Calculated properties

When IrCu₃ (#129) is calculated with PET-OMat-S (machine-learned potential), the volume is 13 Å³/atom.

We ran PET-MAD-S 1.6 (machine-learned potential) on a neutral Si-on-Sn antisite (site 1 of 2) in Sn3Si11 (I-4m2) (28-atom cell, Sn-rich) and found that its defect formation energy is -0.5 eV.